Calculated properties

formula	space group	case	theory	remark	result
bixbyite indium oxide	-	substitutional Ru on the In site (RuIn), indium site with S₆ site symmetry, charge +2, 3 unpaired electrons, no scattering by free carriers, 1e20 defects per cm³	HSE06 (partly with r2SCAN force constants) + T-matrix and Boltzmann transport	the same calculation in r2SCAN missed its lab check on dopants that give free carriers; the defect's scattering is probably a little low; leaves out scattering by the defect's spin or reorientation; the change in the bonds probably reaches beyond the atoms calculated	mean phonon relaxation rate due to defect scattering at 0.5 THz 0.017 ns⁻¹; mean phonon relaxation rate due to defect scattering at 1 THz 0.26 ns⁻¹; mean phonon relaxation rate due to defect scattering at 1.5 THz 1.4 ns⁻¹; mean phonon relaxation rate due to defect scattering at 2 THz 5.2 ns⁻¹; mean phonon relaxation rate due to defect scattering at 3 THz 47 ns⁻¹; mean phonon relaxation rate due to defect scattering at 4 THz 77 ns⁻¹
beta-Ga2O3	C2/m	Mn on Ga's site, octahedral Ga site, charge +1, 3 unpaired electrons, no free-carrier scattering, 1e20 defects/cm³	HSE06 (partly with r2SCAN force constants) + T-matrix and Boltzmann transport	the same calculation in r2SCAN missed its lab check on dopants that give free carriers; the defect's scattering is probably a little low; leaves out scattering by the defect's spin or reorientation; the longest shear waves are probably too slow	mean phonon relaxation rate due to defect scattering at 1 THz 0.057 ns⁻¹
indium gallium zinc oxide (ZnInGaO₄)	R3m, No. 160	vacancy on the O sublattice, 1×10²⁰ cm⁻³ neutral defects on Ga3Zn1-coordinated oxygen sites of the ordered structure	r2SCAN + T-matrix and Boltzmann transport	this method missed its lab check; the real, disordered material conducts heat much less well; a lower structure may have been missed; this charge state may not be the stable one	mean phonon relaxation rate due to defect scattering at 0.5 THz 0.012 ns⁻¹; mean phonon relaxation rate due to defect scattering at 1 THz 0.20 ns⁻¹; mean phonon relaxation rate due to defect scattering at 1.5 THz 1.1 ns⁻¹; mean phonon relaxation rate due to defect scattering at 2 THz 5.2 ns⁻¹